| Compound | Case | Theory | Remark | Result |
|---|---|---|---|---|
| amorphous 4:1:1 indium-gallium-zinc oxide | metal with the most spin at an O vacancy (charge +1) | LAK on r2SCAN geometries | not checked against measurements; a learned potential made the glass; the isotropic part lacks core polarization; such forms are almost never the stable ones; most sites may ionize in a larger cell | isotropic ¹¹⁵In hyperfine coupling (mean over 9 sites where that is In) 2669 MHz; ¹¹⁵In isotropic hyperfine parameter a_iso (lower end of the range over 9 sites where that metal is In) 1304 MHz; highest ¹¹⁵In Fermi contact hyperfine coupling over 9 sites where the metal in question is In 6452 MHz; scatter (1σ) of the isotropic ¹¹⁵In hyperfine coupling (over 9 sites where that is In) 1619 MHz; isotropic ¹¹⁵In hyperfine coupling (mean over the 4 sites where it's bonded to 4 O) 2692 MHz; isotropic ¹¹⁵In hyperfine coupling (mean over the 4 sites where it's bonded to 5 O) 1699 MHz |
| β-Si₃N₄ | point defect Cr_Si, charge +1, spin 1/2, about Cs symmetry, nucleus: Si with 4 N at 1.72 to 1.76 Å, 3.11 Å from the atom with the most spin, mean of 2 alike | HSE06 | - | Voronoi atomic spin population ρ 0.003 electrons; integrated d spin density inside the atomic PAW sphere 0.001 electrons |